Calculated properties

formula  symmetry  theory  result
In5CrZr  P4/mmm  r²SCAN  average net Bader charge per Zr atom 1.19 e; average net Bader charge per Cr atom 0.42 e; average net Bader charge per In atom -0.32 e
Al3PdCa3Si2  P-62m  r²SCAN  average net Bader charge per Ca atom 1.33 e; average net Bader charge per Pd atom -2.45 e; average net Bader charge per Al atom 0.93 e; average net Bader charge per Si atom -2.16 e
Li2CdW2O8  P-1  r²SCAN  average net Bader charge per Li atom 0.91 e; average net Bader charge per Cd atom 1.42 e; average net Bader charge per W atom 3.09 e; average net Bader charge per O atom -1.18 e
Al4CuRh3La2  P-4m2  r²SCAN  average net Bader charge per La atom 1.54 e; average net Bader charge per Rh atom -2.59 e; average net Bader charge per Cu atom -1.12 e; average net Bader charge per Al atom 1.45 e
Sr2GaPaO6  P21/c  r²SCAN  average net Bader charge per Sr atom 1.62 e; average net Bader charge per Ga atom 2.00 e; average net Bader charge per Pa atom 2.85 e; average net Bader charge per O atom -1.35 e
ZnRh3Mg4  I4/mmm  r²SCAN  average net Bader charge per Mg atom 1.58 e; average net Bader charge per Rh atom -1.83 e; average net Bader charge per Zn atom -0.81 e
Ni2Hf3Si3  Cmcm  r²SCAN  average net Bader charge per Hf atom 1.47 e; average net Bader charge per Ni atom -0.83 e; average net Bader charge per Si atom -0.91 e
Zr5CrSb2  I4/mcm  r²SCAN  average net Bader charge per Zr atom 0.96 e; average net Bader charge per Cr atom -1.36 e; average net Bader charge per Sb atom -1.72 e
LaMg9Pt2  I41/amd  r²SCAN  average net Bader charge per La atom 1.20 e; average net Bader charge per Pt atom -4.93 e
Ag2BiAsTe4  P2/m  r2SCAN+rVV10  average net Bader charge per Ag atom 0.20 e; average net Bader charge per Bi atom 0.75 e; average net Bader charge per As atom 0.20 e; average net Bader charge per Te atom -0.34 e
PdCa3Si3  Cmcm  r²SCAN  average net Bader charge per Ca atom 1.35 e; average net Bader charge per Pd atom -1.01 e; average net Bader charge per Si atom -1.01 e
GaAgMg  Pmma  r²SCAN  average net Bader charge per Mg atom 1.56 e; average net Bader charge per Ag atom -0.99 e; average net Bader charge per Ga atom -0.57 e
Zr3Pt2In3  P-62m  r²SCAN  average net Bader charge per Zr atom 1.60 e; average net Bader charge per Pt atom -1.89 e; average net Bader charge per In atom -0.34 e
Al3B28  P1  r²SCAN  average net Bader charge per Al atom 2.27 e; average net Bader charge per B atom -0.24 e
Ga2HgLi8  R-3m  r²SCAN  average net Bader charge per Li atom 0.84 e; average net Bader charge per Hg atom -2.42 e; average net Bader charge per Ga atom -2.16 e
Zn15Cr  P-6m2  r²SCAN  average net Bader charge per Cr atom 0.54 e; average net Bader charge per Zn atom -0.04 e
VAs  Cmcm  r²SCAN  average net Bader charge per V atom 0.99 e; average net Bader charge per As atom -0.99 e
YTi2Nb  P4/mmm  r²SCAN  average net Bader charge per Y atom 1.03 e; average net Bader charge per Ti atom 0.07 e; average net Bader charge per Nb atom -1.17 e
NbMnCs2Se4  Fddd  r2SCAN+rVV10  average net Bader charge per Cs atom 0.81 e; average net Bader charge per Mn atom 0.96 e; average net Bader charge per Nb atom 1.50 e; average net Bader charge per Se atom -1.02 e
Au2Sr2Ba  P4/mbm  r²SCAN  average net Bader charge per Ba atom 0.60 e; average net Bader charge per Sr atom 1.27 e; average net Bader charge per Au atom -1.57 e
Fe4EuKP4  P4/mmm  r²SCAN  average net Bader charge per K atom 0.80 e; average net Bader charge per Eu atom 1.43 e; average net Bader charge per Fe atom 0.50 e; average net Bader charge per P atom -1.06 e
HgBiCsCl6  P312  r2SCAN+rVV10  average net Bader charge per Cs atom 0.90 e; average net Bader charge per Bi atom 1.76 e; average net Bader charge per Hg atom 0.97 e; average net Bader charge per Cl atom -0.61 e
GaBa2AsP  Pmmn  r2SCAN+rVV10  average net Bader charge per Ba atom 1.30 e; average net Bader charge per Ga atom 0.18 e; average net Bader charge per As atom -1.47 e; average net Bader charge per P atom -1.31 e
ordered CsSr0.25Ca0.75Br3  Im-3m  r2SCAN+rVV10  average net Bader charge per Cs atom 0.88 e; average net Bader charge per Sr atom 1.56 e; average net Bader charge per Ca atom 1.55 e; average net Bader charge per Br atom -0.81 e